DFT results

PBEsol run on B33 HfNi (space group Cmcm), (001) surface, 8.0 Å film finished: near-Fermi-level density of states (DOS, window half-width ≈ 0.2 eV) = 0.831 states/eV per atom